HfZr2TiSi4 (space group Pm), +1.6% biaxial strain in the (100) plane / MACE-MPA-0 (machine-learned potential) / energy relative to the unstrained structure 8.832 meV atom⁻¹ / direction-averaged in-plane stress σip (positive for tension) 5.027 GPa
In4As3P (space group P-43m), +1.5% uniaxial strain along [001] / CHGNet 0.3.0 (machine-learned potential) / energy relative to the unstrained structure 0.009 meV atom⁻¹ / tension-positive uniaxial stress 0.079 GPa
Au4In3Sn (space group Pmm2), -2.4% uniaxial strain along [001] / CHGNet 0.3.0 (machine-learned potential) (remark: doubtful: it relaxed to a cell whose proportions differ from the given one's by over 8%) / energy relative to the unstrained structure 0.177 meV atom⁻¹ / tension-positive uniaxial stress -0.023 GPa
orthorhombic Ti-Ta-Co-Al compound TiTaCoAl (space group Pmmm, No. 47), +2.25% shear strain between [001] and [100] / PET-OMat-S (machine-learned potential) / energy relative to the unstrained structure 1.114 meV atom⁻¹ / stress in shear 1.033 GPa